{"formula": "polar o-phase (Pca21) ZrO₂ (101) film with 8 layers of metal ions and vacuum on both sides", "case": "polar axis c, with 1 × (O added as a peroxide) on each face per 37 Å² cell", "xc": "r2SCAN+rVV10", "remark": "not checked against measurements; it may have no barrier to the lower form; only metastable", "film-center polar displacement along the bulk polar direction divided by the bulk polar displacement [%]": 49, "abs. IP polar displacement, cations vs. anions, film center [Å]": 0.136, "polar shift of the cation sublattice against the anion sublattice at the slab center, toward the positive face [Å]": 0.065}